tetragonal strontium titanate, Cd on the Ti site, charge -1, spin 1/2, about C1 symmetry, nucleus: Sr with 11 O at 2.45 to 2.96 Å, 2.81 Å from the atom with the most spin | HSE06 hybrid DFT (remark: this charge is never the stable one; some of the distortion may be the host's own; the isotropic part lacks core polarization) | ⁸⁷Sr hyperfine principal value A_1 (ordered by increasing magnitude): 3.46 MHz | ⁸⁷Sr A-tensor principal component (second largest in magnitude): 3.81 MHz | principal HFCC A(⁸⁷Sr), greatest in magnitude: 4.11 MHz